Simulation summary

When the Sc-Pd-Sn compound Sc3PdSn3 (C2/m) is calculated with r2SCAN meta-GGA, the wavelength at the reflectance minimum is 400 nm and the R at the reflectance dip is 42 %.